DFT results

DFT-PBEsol predicts that the In<sub>Cu</sub> defect in Cu (1 in 27) (remark: doubtful) has a substitution energy of 0.28 eV.
DFT-PBEsol gives the Se<sub>S</sub> defect (site 3 of 5) in MgPb<sub>2</sub>Sn<sub>2</sub>S<sub>5</sub> in R3m (1 in 15) a substitution energy of 0.17 eV.
DFT (r2SCAN) gives the Ge<sub>Sb</sub> defect (site 2 of 3) in Ba<sub>2</sub>PdCu<sub>3</sub>Sb<sub>4</sub> in C222 (1 in 12) a substitution energy of 0.43 eV.
DFT-PBEsol predicts that the Br<sub>S</sub> defect (next to 4 Ba and 2 La) in Ba<sub>5</sub>La<sub>3</sub>S<sub>8</sub> in R-3m (1 in 16) has a substitution energy of 0.92 eV.
hybrid DFT (HSE06) predicts that the Be<sub>Zn</sub> defect in chalcopyrite ZnSnAs<sub>2</sub> (1 in 8) (remark: doubtful: it includes the strain energy of another functional's geometry) has a substitution energy of 0.18 eV.
MACE-MPA-0 (machine-learned potential) gives Na substituting for Ca (site 3 of 3) in breyite (CaSiO3) in P-1 (1 in 6) a substitution energy of 3.78 eV.
r2SCAN+rVV10 predicts that the In<sub>Ag</sub> defect (next to 5 Ag and 5 Sc) in Sc<sub>2</sub>AuAg<sub>3</sub> in P4mm (1 in 12) has a substitution energy of -0.22 eV.
MACE-MPA-0 (machine-learned potential) predicts that the Y<sub>Sn</sub> defect in Ca<sub>2</sub>SnO<sub>4</sub> in Pbam (1 in 4) has a substitution energy of -3.29 eV.
DFT (r2SCAN) gives the Al<sub>Zn</sub> defect in La<sub>2</sub>Rh<sub>4</sub>ZnGa<sub>3</sub> in P-4m2 (1 in 4) a substitution energy of -0.72 eV.
DFT (r2SCAN) gives Pb substituting for Ga in Sr3Ga3Si2SbO14 in P321 (1 in 6) a substitution energy of 4.36 eV.
hybrid DFT (HSE06) gives the Sn<sub>Mg</sub> defect (next to 6 Mg and 8 Sc) in Mg<sub>5</sub>Sc<sub>6</sub>Al in Cmmm (1 in 15) a substitution energy of -1.75 eV.
SOGGA predicts that the W<sub>Ti</sub> defect in TiCuSn<sub>4</sub> in P4/mcc (1 in 4) (remark: doubtful: it includes the strain energy of another functional's geometry) has a substitution energy of 1.11 eV.
PET-OMAD-S (machine-learned potential) gives Sb substituting for Al (next to 3 C) in Al8C3N4 in R-3m (1 in 24) a substitution energy of 2.45 eV.
MACE-MPA-0 (machine-learned potential) gives the Tl<sub>Si</sub> defect (site 1 of 2) in B<sub>3</sub>Si in Imma (1 in 16) a substitution energy of 1.95 eV.
r2SCAN+SOC predicts that the Zn<sub>Sn</sub> defect (site 1 of 2) in TiPt<sub>12</sub>Sn<sub>3</sub> in P4/mmm (1 in 6) (remark: doubtful: it includes the strain energy of another functional's geometry) has a substitution energy of -0.33 eV.
rVV10 predicts that the Mg<sub>In</sub> defect in InAt<sub>3</sub> in C2/m (1 in 8) has a substitution energy of -0.81 eV.
MACE-MPA-0 (machine-learned potential) predicts that Y substituting for Zr in Zr3Ta2Ge3 in P63/mcm (1 in 12) has a substitution energy of 0.39 eV.
SevenNet-0 (machine-learned potential) gives the Lu<sub>Ta</sub> defect in TaMoN in P4/nmm (1 in 8) a substitution energy of -0.97 eV.
DFT (r2SCAN) predicts that the Ni<sub>Cu</sub> defect in IrCuIn<sub>4</sub> in Fmmm (1 in 4) (remark: doubtful: it includes the strain energy of another functional's geometry) has a substitution energy of -0.32 eV.
DFT (r2SCAN) gives the Al<sub>Si</sub> defect in Ag<sub>4</sub>Si in Cc (1 in 6) (remark: doubtful) a substitution energy of 0.04 eV.
DFT (r2SCAN) predicts that S substituting for N (site 1 of 2) in Ti8CN3 in P-4m2 (1 in 6) has a substitution energy of 2.43 eV.
hybrid DFT (HSE06) predicts that the Lu<sub>Sc</sub> defect in rock salt ScN (1 in 16) has a substitution energy of 0.67 eV.
r2SCAN+D3(BJ) gives As substituting for O (site 2 of 6) in Sc3ZrO6 in P21/m (1 in 24) a substitution energy of 7.68 eV.
hybrid DFT (HSE06) gives Br substituting for P in zinc-blende GaP in F-43m (1 in 16) (remark: doubtful: it includes the strain energy of another functional's geometry) a substitution energy of 3.11 eV.
PET-OMat-S (machine-learned potential) predicts that the Bi<sub>Ge</sub> defect in SrCu<sub>2</sub>GeSe<sub>4</sub> in Ama2 (1 in 4) has a substitution energy of 0.89 eV.
DFT-PBEsol predicts that the Sc<sub>Ga</sub> defect in 3R-AgGaO<sub>2</sub> (1 in 7) has a substitution energy of -3.73 eV.
DFT (LDA) predicts that S substituting for O in SrSiO3 in Pm-3m (1 in 24) (remark: doubtful: it includes the strain energy of another functional's geometry) has a substitution energy of 6.79 eV.
r2SCAN+D3(BJ) gives the Cu<sub>Ag</sub> defect in AgS<sub>2</sub> in Fmmm (1 in 10) a substitution energy of -0.18 eV.
r2SCAN+D3(BJ) predicts that the As<sub>Te</sub> defect (site 3 of 4) in MgZn<sub>6</sub>S<sub>3</sub>Te<sub>4</sub> in Cm (1 in 12) (remark: doubtful) has a substitution energy of 1.21 eV.
rev-vdW-DF2 gives Ga substituting for Zn (3-fold site) in Ca3RhZn3 in P-1 (1 in 12) (remark: doubtful: it includes the strain energy of another functional's geometry) a substitution energy of -0.55 eV.
DFT (r2SCAN) predicts that the Sr<sub>Ca</sub> defect (4-fold site) in Ca<sub>5</sub>Ga<sub>3</sub> in Fmmm (1 in 20) has a substitution energy of 0.20 eV.
rVV10 gives the Sb<sub>Ta</sub> defect in 1T-TaS<sub>2</sub> in P-3m1 (1 in 9) a substitution energy of 2.77 eV.